DFT results

| crystal | space group | method | net magnetization [Bohr magnetons per atom] |
|---|---|---|---|
| rhombohedral Pt3Se4 | R-3m, No. 166 | vdW-DF-cx | 0.00 |